When bcc sodium is calculated with hybrid DFT (HSE06), the C44 is 6.2 GPa and the C66 is 6.2 GPa. Experimentally, Na (Im-3m) has a C44 of 4.19 GPa (cubic, single crystal, 299 K).

We ran DFT (r2SCAN) on ErPdBi (space group F-43m) and found that its C44 is 45.5 GPa and its C66 is 45.5 GPa.

We ran DFT (r2SCAN) on sodium bromate (NaBrO3) (space group P2_13, #198) and found that its C44 is 17.2 GPa and its C66 is 17.2 GPa. As measured, it has a C44 of 15.05 GPa (single crystal).

When lead (Pb) (space group Fm-3m, #225) is calculated with DFT (r2SCAN), the C44 is 17.4 GPa and the C66 is 17.4 GPa. Experiment gives Pb (Fm-3m) a C44 of 14.4 GPa (single crystal, 293 K, adiabatic, vibrating rod resonance).